Simulation summary

## clean CoSi2(111) with the surface stacking sequence Si/Co/Si, C atom (bonded to 2 H and 2 C) of intact adsorbed CpH, coverage 0.91 per nm²
r2SCAN ΔSCF on r2SCAN+rVV10 geometries results
remark: not checked against measurements
core-level C 1s binding-energy shift (relative to C bonded to 2 H and 2 C in gaseous CpH, after adding the adsorbate-free surface's work function): -1.37 eV
initial-state part of the C 1s shift (relative to C bonded to 2 H and 2 C in gaseous CpH, after adding the adsorbate-free surface's work function): 1.28 eV
final-state (screening) part of the C 1s shift (relative to C bonded to 2 H and 2 C in gaseous CpH, after adding the adsorbate-free surface's work function): -2.65 eV

## clean Mo(110), C atom (in C12H11Mo; bonded to H, 2 C and Mo, and to Mo of the surface; C-C 1.43 to 1.45 Å, C-Mo 2.22 Å, C-surface Mo 2.35 Å) of reacted Mo(C6H6)2 (split into C12H11Mo (on Mo) and H (on Mo)), coverage 0.89 per nm²
r2SCAN ΔSCF on r2SCAN+rVV10 geometries results
remark: not checked against measurements; other products may be lower
core-level C 1s binding-energy shift (relative to C bonded to H, 2 C and Mo in gaseous Mo(C6H6)2, after adding the adsorbate-free surface's work function): -0.63 eV
initial-state part of the C 1s shift (relative to C bonded to H, 2 C and Mo in gaseous Mo(C6H6)2, after adding the adsorbate-free surface's work function): 1.96 eV
final-state (screening) part of the C 1s shift (relative to C bonded to H, 2 C and Mo in gaseous Mo(C6H6)2, after adding the adsorbate-free surface's work function): -2.59 eV

## bare amorphous InGaZnO4, C atom (in a molecule with no bond to the surface; bonded to H and 3 F) of intact adsorbed CHF3, coverage 0.86 per nm²
r2SCAN ΔSCF on r2SCAN+rVV10 geometries results
remark: not checked against measurements; one small patch, and a learned potential made the glass; less sure, as electrons probably drifted into a level that the hole pulls down
ΔBE(C 1s) vs. C bonded to H and 3 F in CHF3(g): -0.74 eV
final-state (screening) part of the C 1s shift (relative to C bonded to H and 3 F in gaseous CHF3): -1.54 eV

## bare Ir(111), C atom (in C2H5; bonded to 2 H and C, and to Ir of the surface) of reacted ZnEt2 (split into C2H5Zn (on Ir) and C2H5 (on Ir)), coverage 0.98 per nm²
PBEsol ΔSCF on r2SCAN+rVV10 geometries results
remark: not checked against measurements; other products may be lower
core-level C 1s binding-energy shift (relative to C bonded to 2 H, C and Zn in gaseous ZnEt2, after adding the adsorbate-free surface's work function): -0.97 eV

## α-cristobalite SiO2(101) with 4.9 single silanols per nm², C atom (in C9H23HfN2O; bonded to H, O and 2 C) of the adsorbed product of the step O-Hf(NEtMe)3* + iPrOH → O-Hf(NEtMe)2(OiPr)* + HNEtMe (earlier: Hf(NEtMe)4 binds at O-H and loses NEtMe as HNEtMe), coverage 0.61 per nm²
PBEsol ΔSCF on r2SCAN+rVV10 geometries results
remark: not checked against measurements; the product may have lower forms
core-level C 1s binding-energy shift (relative to C bonded to H, O and 2 C in gaseous iPrOH): -0.56 eV

## bare α-Al2O3(0001), C atom (bonded to 3 H and C; one of 4 alike) of intact adsorbed Hf(NEtMe)4, coverage 0.73 per nm²
HSE06 ΔSCF on r2SCAN+rVV10 geometries results
remark: not checked against measurements
C 1s binding energy shift relative to C bonded to 3 H and one C in gas-phase Hf(NEtMe)4: -0.52 eV

## atomistic model 3 of SiO2 on the basal planes of 4H-SiC, C atom (bonded to 1 F at 1.43 Å and 3 Si at 1.89 to 1.91 Å; bonded to the added F; 0.7 Å into the 4H-SiC from the interface at the C face (000-1) of 4H-SiC) at a C dangling bond (backed by three Si) with added F (charge 0; at the interface at the C face (000-1) of 4H-SiC) in a stack
PBEsol ΔSCF on HSE06 geometries results
remark: atoms' shifts narrowly missed their lab check; one small model of the interface
C 1s CLS vs. the mean BE inside defect-free 4H-SiC: 2.07 eV
initial-state contribution to the C 1s core-level shift relative to the mean line position inside defect-free 4H-SiC: 1.72 eV
final-state contribution to the C 1s core-level shift relative to the mean line inside defect-free 4H-SiC: 0.35 eV

## hydroxylated monoclinic HfO2(-111) surface (2.3 terminal OH/nm², 2.3 bridging OH/nm²), C atom (bonded to 3 H and C) of intact adsorbed EtSH, coverage 0.76 per nm²
PBEsol ΔSCF on r2SCAN+rVV10 geometries results
remark: not checked against measurements
C 1s core-level shift vs. C bonded to 3 H and C in gaseous EtSH: -0.79 eV